{"formula": "Zr3Au4Sn4", "sg": "I-42m", "case": "temperature: 300", "xc": "r2SCAN", "phonon thermal conductivity κph in the direction where it is highest, from the Boltzmann equation with r2SCAN at 300 K [W/m·K]": 6.54, "isotopically pure average lattice thermal conductivity at 300 K (r2SCAN, BTE) [W/m·K]": 6.47, "4-phonon to total scattering rate ratio for heat-carrying modes (phonon BTE, r2SCAN, 300 K) [%]": 3.7, "phonon mean free path at 50% cumulative lattice thermal conductivity at 300 K (BTE, r2SCAN) [nm]": 132.3, "BTE-calculated LTC along the a axis at 300 K using r2SCAN [W/m·K]": 6.54, "lattice thermal conductivity along the b axis at 300 K (BTE, r2SCAN) [W/m·K]": 6.54}